First-principles data

crystal, space group, case, theory, electron affinity [eV]
Cd5SSe4, I-4m2, "(100) surface, 6.4 Å film", HSE06, 3.84